First-principles data

[r2SCAN] monoclinic Hf3Te2SeH3I3 [Cm, monoclinic] (remark: doubtful: it includes the strain energy of another functional's geometry): formation energy = -0.97 eV per atom
[HSE06] ScSnTe [P4/nmm], at 1 GPa (remark: without LO-TO splitting): highest zone-center phonon = 205 cm⁻¹
[sX-LDA] 1T-tantalum disulphide [P-3m1, trigonal]: density of states within about 0.2 eV of the Fermi level = 0.405 states/eV per atom, mean Fermi velocity = 6.400 10⁵ m/s
[PBEsol] hexagonal GdCuO2 [P63/mmc, hexagonal]: largest spin moment on one atom = 6.843 μB